DFT results

formula, symmetry, system, theory, remark, result
non-crystalline In–Ga–Zn oxide with [In]:[Ga]:[Zn] = 1:1:2, -, "Zn atom (bonded to 4 O; 3.57 Å from the defect) at an O vacancy (charge 0; the missing O was bonded to 1 In, 1 Ga and 2 Zn; nearest metals Zn at 1.6 Å, In at 1.9 Å, Zn at 2.3 Å, Ga at 2.5 Å and Zn at 3.2 Å)", r²SCAN, not checked against measurements; a learned potential made the glass; it may ionize in a larger cell; includes a lasting rearrangement of the glass; with the core hole its sign may differ, initial-state Zn 1s binding-energy shift (relative to its element's mean in the defect-free film) -0.62 eV; initial-state Zn 1s binding-energy shift (relative to the same atom without the defect) -0.08 eV
oxidation of the Si-Si bond in the silicon cluster model Si(OH)3-SiH3 by H2O2 in aqueous solution, -, "3 further explicit waters, etchant at 1 mol/L, multistep oxidation", r²SCAN-D4/SMD//B3LYP-D4, this method missed its lab check, "Gibbs energy of the reactant complex relative to the separated reactants (25 °C) 14.0 kJ/mol; Gibbs energy of the first intermediate relative to the separated reactants (adduct, 25 °C) 52.7 kJ/mol; Gibbs energy of the second intermediate relative to the separated reactants (adduct, 25 °C) 49.5 kJ/mol; Gibbs energy of the third transition state relative to the separated reactants (Si-O forms, Si-Si breaks, O-O breaks and 2 H transfers, 25 °C) 52.4 kJ/mol; Gibbs energy of the product complex relative to the separated reactants (25 °C) -531.0 kJ/mol"
bare W(110), -, "reaction HfCp2Cl2 → C10H9Cl2Hf* + H* (by C-H scission; HfCp2Cl2 = dichlorobis(cyclopentadienyl)hafnium) at a full inhibitor layer of acetylacetone (enol) (bound by Hacac → C5H7O2* + ½ H2; 2.7 per nm²), 1.48 nm² cell, gas at 10 Pa", transition-state theory on optB88-vdW//r²SCAN+rVV10, not checked against measurements; assumes that the H is carried off; with estimated vibrations, "log10 of the net rate per site in s⁻¹, ignoring competing reactions (150 °C) -28.5; log10 of the net rate per site in s⁻¹, ignoring competing reactions (250 °C) -23.4; log10 of the net rate per site in s⁻¹, ignoring competing reactions (350 °C) -19.9"
bare (110) facet of In0.5Ga0.5As, -, "etch step *AsH2 + *AsH → *As + AsH3(g) (AsH3 forming from AsH2 and a neighbouring AsH; once the site has reacted with 3 HF), 1.46 nm² cell", r²SCAN+rVV10, the alloy is an ordered stand-in; the saddle covers only a later part of the step, As-H distance at the transition state (a bond that the reaction forms) 1.79 Å; As-H distance at the transition state (a bond that the reaction breaks) 1.83 Å; As-In distance at the transition state (a bond that the reaction breaks) 2.65 Å; As-Ga distance at the transition state (a bond that the reaction breaks) 4.40 Å; lower bound on the transition state's imaginary frequency 589 cm-1
hydrogen interstitial (H_i) in amorphous In-Zn oxide with In:Zn = 1:5, -, mean over sites, HISS, a learned potential made the glass; not checked against measurements; only 9 of 24 sites gave a value; a larger cell would probably lower r2SCAN's barrier at most sites, "lowest single-hop barrier (charge -1, from H on metal to a hydroxyl) 1.31 eV"
"*SiI2 → *SiI + *I on t-WSi2(112) (tetragonal phase, Si-terminated)", -, -, harmonic transition-state theory on RPBE//rev-vdW-DF2, the saddle is mainly another motion than the bond's breaking, "log10 of the backward rate constant in s⁻¹ (300 °C, per site at unit coverages) 7.5; log10 of the reaction probability per collision from the gas (300 °C) 0.0"
"fluorinated monoclinic HfO2(-111), with 18.3 F per nm²", -, "reaction Hf* + 4 F* + H2(g) → Hf vacancy + HfHF3(g) + HF(g) at a top Hf atom (originally bonded to already come out onto the surface, 6.3 Å from its site, and has 6 F), in a rebuilt form of the surface, 1.31 nm² cell", ωB97M-V//r²SCAN+rVV10, "r2SCAN+rVV10 missed its lab check on which materials etch; the surface has many rebuilt forms, and lower ones may exist; the surface is metastable, as it has a lower form", overall reaction energy per atom removed 4.95 eV
gaseous Se(NH2)(OiPr), -, name: amido(isopropoxo)selenium, ωB97M-V//ωB97X-D3(BJ), the ion is at best metastable, change in the cation's energy on relaxing from the neutral's geometry -0.64 eV
aqueous cleavage of the Ge-O bond of GeH2(GeH3)-OH (a cluster model of germanium) by H2O2 (keeping its O-O bond), -, "3 further explicit waters, etchant at 1 mol/L, associative path", LC-ωPBE-D3(BJ)/SMD//B3LYP-D4, "this method missed its lab check; in ωB97M-V/SMD it lies below a neighboring minimum, so is no barrier from that side", "Gibbs energy of the first transition state relative to the separated reactants (Ge-O forms and 2 H transfers, 25 °C) 95.2 kJ/mol; Gibbs energy of the second transition state relative to the separated reactants (Ge-O breaks and 2 H transfers, 25 °C) 95.7 kJ/mol"
AlN (aluminum nitride), -, "point defect Ta_{i}, charge +5, no free-carrier scattering, averaged over directions", r²SCAN + T-matrix and Boltzmann transport, "this method missed its lab check on dopants that give free carriers; the defect's scattering is probably a little low; rough, as it's largely extrapolated to long waves", lattice thermal conductivity at 300 K (1e21 defects/cm³) 18.4 W/(m K)
amorphous Ga-Zn oxide (Ga:Zn = 2:1), -, "O atom (bonded to 2 Ga and 1 Zn at 1.86 to 2.00 Å), defect-free, quenched sample 1", r²SCAN with semicore states, such values missed their lab check; a learned potential made the glass, quadrupole coupling C_Q of ¹⁷O 3.22 MHz
Al–Cl bond cleavage in Al(N(CH3)2)2Cl* to give Al(N(CH3)2)2* and Cl* on the Al-terminated (110) surface of Al3Ti, -, -, harmonic transition-state theory on RPBE//rev-vdW-DF2, -, "log10 of the forward rate constant in s⁻¹ (200 °C) 9.1; log10 of the forward rate constant in s⁻¹ (300 °C) 9.8; log10 of the forward rate constant in s⁻¹ (400 °C) 10.3; log10 of the backward rate constant in s⁻¹ (300 °C, per site at unit coverages) 10.1; log10 of the reaction probability per collision from the gas (300 °C) -0.1"
"freestanding ZrO2 membrane with (001) faces and 3 cation layers, derived from the monoclinic P21/c polymorph", -, bare, HSE06 on r²SCAN+rVV10 geometries, not checked against measurements; it may have no barrier to the lower form; only metastable; the k-mesh can miss a band edge, ionisation energy (face with the higher vacuum level) 8.02 eV; ionisation energy (face with the lower vacuum level) 7.80 eV; electron affinity (face with the higher vacuum level) 3.02 eV; electron affinity (face with the lower vacuum level) 2.80 eV; calculated band gap (counting any surface states) 5.00 eV
"O adsorbed on clean Ru(0001), coverage 7.9 nm⁻²", -, "removal of one surface atom as Ru(g), 0.76 nm² cell", r²SCAN+rVV10, not checked against measurements; an upper bound, "removal energy (at the easiest site found, with any ligands taken from the surface) 8.05 eV"
the reaction Mo(NH3)Cl3* → Mo(HCl)(NH2)Cl2* on Mo/N-terminated β-Mo2N(001), -, -, harmonic transition-state theory on optB88-vdW//rev-vdW-DF2, "the same calculation in rev-vdW-DF2 missed its lab check on barriers; the surface itself rearranges; the barrier may be far too high, as the path may not begin at the reactant's lowest pose; only an estimate, as no saddle converged", log10 of the forward rate constant in s⁻¹ (200 °C) -2.3; log10 of the forward rate constant in s⁻¹ (300 °C) 0.4; log10 of the forward rate constant in s⁻¹ (400 °C) 2.4; log10 of the backward rate constant in s⁻¹ (300 °C) 10.4
elementary step SiCl3OH* → SiCl3* + OH* on the Ru/Si-terminated (110) surface of RuSi in the CsCl structure type, -, -, RPBE//rev-vdW-DF2, "DFT didn't follow the whole path; the reactant is unbound in this method, so this means little", activation barrier from the adsorbed reactant 0.97 eV
dissociative electron attachment to gas-phase LaCl3(OH2) yielding LaCl2(OH2)⁻ + Cl, -, -, B2GP-PLYP-D3(BJ)//ωB97X-D3(BJ), not checked against measurements, thermochemical threshold energy at 0 K 4.52 eV
the reaction CH3CHO* → CH3CO* + H* on Si-terminated CoSi2(111), -, -, harmonic transition-state theory on rev-vdW-DF2, this method missed its lab check on barriers, "log10 of the forward rate constant in s⁻¹ (200 °C) 7.3; log10 of the forward rate constant in s⁻¹ (300 °C) 8.3; log10 of the forward rate constant in s⁻¹ (400 °C) 9.0; log10 of the backward rate constant in s⁻¹ (300 °C, per site at unit coverages) 5.1; log10 of the reaction probability per collision from the gas (300 °C) -1.2"
isolated Re⁰–Au⁰ atom pair, -, lowest electronic state found, scalar-relativistic r²SCAN, -, highest occupied orbital energy (0.45 Å apart) -4.53 eV; highest occupied orbital energy (0.5 Å apart) -3.35 eV; highest occupied orbital energy (0.6 Å apart) -3.88 eV; highest occupied orbital energy (0.7 Å apart) -4.97 eV; highest occupied orbital energy (0.8 Å apart) -5.04 eV; highest occupied orbital energy (0.9 Å apart) -5.04 eV
La2B3Br, #187, r2SCAN structure, r²SCAN+SOC + Boltzmann transport with a constant mean free path, not checked against measurements, "transverse orbital magnetoresistance Δρ/ρ (averaged over three axes, with field times mean free path at 100 T nm) 4.5 %; transverse orbital magnetoresistance Δρ/ρ (averaged over three axes, with field times mean free path at 1000 T nm) 100 %; longitudinal orbital magnetoresistance Δρ/ρ (averaged over three axes, with field times mean free path at 100 T nm) 2.0 %; longitudinal orbital magnetoresistance Δρ/ρ (averaged over three axes, with field times mean free path at 1000 T nm) 30 %"
α-quartz SiO2, P3221, "Al on Si's site next to C on Si's site, charge -1, C1 symmetry, atom: the defect's C, with 4 O as neighbours", r²SCAN, -, "on-site force constant (stiffest axis, with all other atoms held) 49.0 eV/Å²; on-site force constant (middle axis, with all other atoms held) 36.3 eV/Å²; on-site force constant (softest axis, with all other atoms held) 32.3 eV/Å²"
HfZrO4 (HZO), #7, "point defect Al_{Hf}, polar orthorhombic phase, Hf and Zr in alternate (001) planes, charge +1, spin 1, about C1 symmetry, nucleus: O with 2 Hf at 2.09 to 2.19 Å, 1 Zr at 2.23 Å and 1 O at 2.26 Å, 4.97 Å from the atom with the most spin", HSE, "a lower, rearranged state exists", principal ¹⁷O hyperfine value (smallest in size) -0.07 MHz; principal ¹⁷O hyperfine value (middle in size) -0.68 MHz; principal ¹⁷O hyperfine value (largest in size) -86.4 MHz; core-polarization part of the isotropic ¹⁷O hyperfine coupling 24.7 MHz
gas-phase dissociative electron attachment e⁻ + HfCl3(dmp) → HfCl3 + dmp⁻, -, dmp: 3-dimethylaminopropyl, r²SCAN-D4//ωB97X-D3(BJ), not checked against measurements, thermochemical threshold energy at 0 K 4.00 eV
"polar orthorhombic (Pca21) ZrO2 with Ca on 3.12% of the cation sites, compensating vacancies on 1.56% of the O sites and uncompensated vacancies on 3.12% of the O sites", -, "stress-free, one quasi-random Zr31CaO61 cell", DFT-LDA, not checked against measurements, mean static permittivity (at fixed strain) 26.1; mean optical permittivity 5.97; static permittivity along the long axis a (at fixed strain) 21.5; static permittivity along b (at fixed strain) 26.4; static permittivity along the polar axis c (at fixed strain) 30.3
"NMe3 adsorbed on Si0.5Ge0.5(100)-(2×1), with one H on each dimer atom", -, "coverage 0.82 per nm², intact", r²SCAN+rVV10, not checked against measurements; one random arrangement of the alloy, adsorption energy (negative if bound) -0.29 eV
InGaZnO4 (IGZO), #10, "(W_{In} + Zn_{Ga}) complex, Ga and Zn ordered in rows, charge +2, on the In site with 6 O at 2.15 to 2.21 Å, atom: W with 6 O at 1.84 to 2.07 Å, part of the defect", r²SCAN, -, Bader charge of W (ground state) 3.05 e
fifth transition state in the aqueous cleavage of the Si-Si bond of Si(OH)F2-SiH3 (a cluster model of silicon) by HF2⁻, -, "3 further explicit waters, etchant at 1 mol/L, associative path; at this point: 2 H transfers", ωB97M-V/SMD//B3LYP-D4, -, intrinsic atomic orbital charge on the central Si 2.05 e; intrinsic atomic orbital charge on the leaving Si -0.19 e
non-crystalline In–Ga–Zn oxide with [In]:[Ga]:[Zn] = 5:1:3, -, "O atom (of a hydroxyl; neighbours Zn at 2.09 Å (which has 4 O), Zn at 2.10 Å (4 O), In at 2.21 Å (5 O); H at 0.983 Å; 0.98 Å from the defect) at an O vacancy holding two H (charge +2; as one H on metal and a hydroxyl; the missing O was bonded to 3 In and 1 Ga; nearest metals Ga at 1.8 Å, In at 2.3 Å, In at 2.3 Å, In at 2.3 Å and In at 3.5 Å)", LAK on r²SCAN geometries, such values missed their lab check; a learned potential made the glass, quadrupole coupling C_Q of ¹⁷O -5.53 MHz; field-gradient asymmetry η 0.65
"surface reaction AlH(CH3)2Cl_ads → AlH(CH3)Cl_ads + CH3_ads on RuAl(100), Al termination", -, -, optB88-vdW//rev-vdW-DF2, "the same calculation in rev-vdW-DF2 missed its lab check; a lower path, on which other bonds change too, may exist", activation barrier from the adsorbed reactant 1.29 eV
aqueous Ga-Sb scission with H3PO4 as the etching species (GaCl2(H2O)-SbH2 cluster for GaSb), -, "3 further explicit waters, etchant at 1 mol/L, direct path with no adduct", ωB97M-V/SMD//B3LYP-D4, "this method missed its lab check; the change with temperature is unreliable; a lower path may exist; the metal has fewer neighbors than in many solids, so may react far more easily than its film; the metal may hold too few waters; ωB97M-V's barriers on metals are below measured ones", "Gibbs energy barrier at 80 °C (largest rise from the reactants or any minimum reached first, even off the path) 121.3 kJ/mol; log10 of the Eyring rate per bond in s⁻¹ (80 °C, 1 mol/L of etchant) -5.1; Gibbs energy barrier at 160 °C (largest rise from the reactants or any minimum reached first, even off the path) 136.8 kJ/mol; log10 of the Eyring rate per bond in s⁻¹ (160 °C, 1 mol/L of etchant) -3.5"
second transition state in the aqueous cleavage of the Si-O bond of Si(OH)3-OH by acetic acid, -, "3 further explicit waters, etchant at 1 mol/L, associative path; at this point: Si-O breaks", B3LYP-D4/C-PCM, -, Si-O distance (bond to the leaving group) 2.242 Å; magnitude of the imaginary frequency 128 cm-1
SiHCH2CHCH2 adsorbate on Ni-terminated δ-Ni2Si(100) (lattice axes b < a < c), -, -, rev-vdW-DF2, -, Si-H bond length within the adsorbate 1.66 Å